{"formula": "AsBa4Sb", "sg": "P4/mmm", "xc": "PBEsol", "room-temperature resistivity [μΩ-cm]": 66.7}
{"formula": "AuLaSi", "sg": "Pmmm", "case": "using the LaZnSi cell parameters", "xc": "PBEsol", "room-temperature resistivity [μΩ-cm]": 40.8}
{"formula": "CuIrZr", "sg": "Cmcm", "xc": "HSE06", "near-Fermi-level density of states (DOS, window half-width ≈ 0.2 eV) [states/eV per atom]": 0.467, "G_VRH [GPa]": 60.07, "VRH Young's modulus [GPa]": 162.3, "Poisson's ratio (Hill)": 0.351, "longitudinal sound speed in the polycrystalline material [km/s]": 4.721, "v_t (polycrystal) [km/s]": 2.262}
{"formula": "CuNa2O2Rb", "sg": "I4/mmm", "case": "using the CsNa2CuO2 cell parameters", "xc": "HSE06", "calculated band gap [eV]": 3.16}
{"formula": "MgNiO2", "sg": "I41/amd", "xc": "PBEsol", "remark": "not the ground state", "v_t (polycrystal) [km/s]": 4.302, "Debye characteristic temperature from elastic data [K]": 683.2}
{"formula": "BaPbTi2O6", "sg": "Pmm2", "xc": "r2SCAN", "min. optical phonon freq. at Γ (imag. as negative) [cm-1]": 67.36, "average lattice thermal conductivity at 300 K [W/(m K)]": 4.101, "mean phonon thermal conductivity κ_ph at 300 K, excluding phonon-isotope scattering [W/(m K)]": 4.109}
{"formula": "Fe2NiPt5", "sg": "I4/mmm", "case": "biaxially strained by -3.6% in the (001) plane", "xc": "r2SCAN", "lattice constant a [angstrom]": 5.283, "length of lattice vector c [angstrom]": 7.872, "density [g cm⁻³]": 17.32, "mean nearest-neighbour distance [angstrom]": 2.641, "smallest first-neighbour distance of nickel [angstrom]": 2.641, "longest Ni–neighbour distance in the first coordination sphere [angstrom]": 2.713}
{"formula": "NbO7Sc2Si", "sg": "Cm", "xc": "AM05+U", "remark": "doubtful: a missing or small moment may come from starting with too little spin, or none", "near-Fermi-level density of states (DOS, window half-width ≈ 0.4 eV) [states/eV per atom]": 0.382}
{"formula": "C2SnTi3 MAX phase", "sg": "P63/mmc", "xc": "r2SCAN", "density [g cm⁻³]": 5.973, "mean nearest-neighbour distance [angstrom]": 2.258, "lattice constant a [angstrom]": 3.137, "length of lattice vector c [angstrom]": 18.68, "mean distance d_avg of the 6 nearest atoms from the Sn site [angstrom]": 2.961, "expt.": "density 5.95 g/cm³ (theoretical density from lattice parameters), a = 3.137, c = 18.65 Å (312 MAX phase, polycrystal, XRD Rietveld refinement)"}
{"formula": "Hg4SSe2Te", "sg": "P4/mmm", "case": "using the Pb4SSe2Te cell parameters", "xc": "r2SCAN", "mean nearest-neighbour distance [angstrom]": 2.750, "mean distance d_avg of the 6 nearest atoms from the Hg site [angstrom]": 3.116}
{"formula": "Cs2O8PbSe2", "sg": "R-3m", "xc": "WC", "directionally averaged hole effective mass (harmonic mean) [m_e]": 2.749}
{"formula": "BaSr3Ni4Si4", "sg": "I4mm", "xc": "r2SCAN", "lattice constant a [angstrom]": 5.691, "length of lattice vector c [angstrom]": 18.13, "density [g cm⁻³]": 4.226, "mean nearest-neighbour distance [angstrom]": 2.598, "smallest first-neighbour distance of nickel [angstrom]": 2.269, "longest Ni–neighbour distance in the first coordination sphere [angstrom]": 2.285}
{"formula": "Na2CdZnF6", "sg": "Fm-3m", "xc": "r2SCAN", "remark": "without LO-TO splitting", "highest Γ-point phonon frequency [cm-1]": 564}
{"formula": "Al2AsBi4Ga3", "sg": "Imm2", "xc": "PET-OMat-S (machine-learned potential)", "remark": "without LO-TO splitting", "highest Γ-point phonon frequency [cm-1]": 294}
{"formula": "AsB4NP2", "sg": "Pmm2", "xc": "AFQMC", "cohesive energy [eV/atom]": 5.072}
{"formula": "NbPd2Zr3", "sg": "P4/mmm", "xc": "r2SCAN", "cell volume per atom [A^3/atom]": 19.1}